First-principles data

Calculations on Al3InAs4 [P-43m] with BLYP yield a mean atomic volume of 26.0 A^3/atom.
With HSE06 hybrid DFT, we obtain for MoP [Pnma] an electronic DOS in a window of about ±0.2 eV centered on the Fermi energy of 0.301 states/eV per atom.